| compound | case | theory | remark | energy penalty for substitutional occupancy by O relative to its most stable state there [eV] |
|---|---|---|---|---|
| O diffusion along the coincidence interface of Ir(111) with N-terminated WC-type TaN(0001) | matched at 16:13 surface cells, rotated by 13.9°, TaN strained by 2.7% and 2.7% | RPBE | the same calculation in r2SCAN missed its lab check; an idealized interface | 0.35 |